Simulation summary

crystal & space group & case & method & surface LUMO depth below the bulk conduction band minimum [eV] & azimuthally averaged tensile surface stress [N/m] \\
\hline
SrP$_{7}$(001) slab & P2$_{1}$/c & P-terminated, with Sr beneath & DFT (r2SCAN) & 0.56 & 0.3 \\
BiAlS3 & P21/c & (001) surface, ending in S over Al & r2SCAN+rVV10 & 0.14 & -1.3 \\